First-principles data

[PET-OMat-S (machine-learned potential)] Pt₅Co (Amm2): lowest optical phonon frequency at Γ (imaginary shown as negative) = 51.67 1/cm